Computed values

A neutral Zr interstitial in Zr3Ti2Pt3 in P63/mcm (32-atom cell) was studied in DFT (r2SCAN), where its largest shift of a host atom equals 2.984 Å. Within hybrid DFT (HSE06), the (001) surface of rock-salt KBr in Fm-3m (16.4 Å film) is found to have a surface energy of 0.11 J/m2. barium diazide in #11 was studied in hybrid DFT (HSE06) (remark: doubtful), where its formation energy equals -0.10 eV/atom. Measurements on it find a formation enthalpy of -22.3 kJ/mol (monoclinic, 298 K). Within DFT (r2SCAN), YZrCo2 in P4/mmm is found to have a density of states within about 0.2 eV of the Fermi level of 0.440 states/eV per atom, a spin polarisation near the Fermi level of 46.91 % and a largest spin moment on one atom of 1.234 μB. A neutral H interstitial in NbPt in P4/mmm (32-atom cell) was studied in hybrid DFT (HSE06), where its density of states within about 0.4 eV of the Fermi level equals 0.424 states/eV per atom. A neutral In-on-Co antisite in Co2Ni2InSb in P-6m2 (36-atom cell) was studied in DFT (r2SCAN) (remark: not the ground state; doubtful), where its net spin moment of the cell equals 17.23 μB. vanadium trichloride in #162 was studied in SevenNet-l3i5 (machine-learned potential) (remark: doubtful: it includes the strain energy of another functional's geometry), where its formation energy equals -1.28 eV/atom. Experimentally, VCl3 (BiI3 type, R-3) has a formation enthalpy of -581 kJ/mol. Within DFT (r2SCAN), a Vac$_{Rb}^{×}$ center in RbNa$_{5}$As$_{2}$ in #71 (32-atom cell, from the pure elements) is found to have a formation energy of 2.02 eV. Within hybrid DFT (HSE06), a (111)-oriented film of Ag$_{3}$ZnIn$_{8}$ (about 11 Å thick, with Ga for the outermost In) (remark: doubtful) is found to have a work function of 4.08 eV. Within hybrid DFT (HSE06), a Sc$_{Zr}$ center in Zr$_{4}$AuAs in #124 (1 in 16) is found to have a substitution energy of 0.07 eV. Ga$_{5}$BN$_{6}$ in #189 was studied in GLLB-SC, where its hole mass (harmonic mean over directions) equals 2.001 m_e. A neutral Al vacancy (site 1 of 2) in montebrasite (LiHAlPO5) (36-atom cell) was studied in DFT-LDA, where its net spin moment of the cell equals 2.999 μB.